Task: estimate the HSE06+D3 result for HfZr2S5Te [P1] (-1% biaxial strain in the (001) plane) (remark: doubtful).
Answer: conduction-band effective mass 0.55 m_e

Q: What does DFT (LDA) give for Mg2GeO4 [Fd-3m]?
A: The conduction-band effective mass is 0.33 m_e.

Task: estimate the rVV10 result for C7H5Br2NO2 [P-1] (-3% uniaxial strain along [001]) (remark: doubtful).
Answer: conduction-band effective mass 5.39 m_e

Task: estimate the DFT-r2SCAN result for trigonal LaLiCdAs2 [#156] (+0.75% (0001) biaxial strain).
Answer: conduction-band effective mass 0.61 m_e

Task: estimate the r²SCAN+D3(BJ) result for C6H12N2S4 [P-1] (at 1 GPa) (remark: doubtful).
Answer: conduction-band effective mass 0.58 m_e

Q: What does rMGGAC give for hexagonal YHCl2 [#194] (+1% uniaxial strain parallel to [1-100])?
A: The conduction-band effective mass is 1.31 m_e.

Task: estimate the HSE06+D3 result for tetragonal PICl6 [#113].
Answer: conduction-band effective mass 2.65 m_e

Task: estimate the DFT-r2SCAN result for Ca2ZrTiN4 [P4mm] (remark: doubtful).
Answer: conduction-band effective mass 0.37 m_e

Task: estimate the PBEsol+D3 result for triclinic C8H12P4 [#2] (remark: doubtful).
Answer: conduction-band effective mass 2.46 m_e

Task: estimate the optB88-vdW result for monoclinic Ga3Al3Sb2PAs3 [#8] (-3% uniaxial strain parallel to [100]).
Answer: conduction-band effective mass 0.21 m_e

Q: What does DFT-r2SCAN give for trigonal In4Al2P5As [#156] (-0.8% (0001) biaxial strain)?
A: The conduction-band effective mass is 0.12 m_e.

Task: estimate the DFT-r2SCAN result for rhombohedral Pb3CdSe2Te2 [#166] (-1.5% (11-20) biaxial strain).
Answer: conduction-band effective mass 0.16 m_e

Q: What does DFT-HSE06 give for trigonal BeCd5S2Te4 [#156]?
A: The conduction-band effective mass is 0.15 m_e.

Q: What does DFT-PBEsol give for triclinic Ag3AuHg2O8 [#2] (+2% uniaxial strain parallel to [100])?
A: The conduction-band effective mass is 1.35 m_e.

Q: What does DFT-r2SCAN give for orthorhombic C13H16Ru [#19]?
A: The conduction-band effective mass is 3.76 m_e.

Q: What does WC give for rhombohedral Mg2HfGeO6 [#146]?
A: The conduction-band effective mass is 0.45 m_e.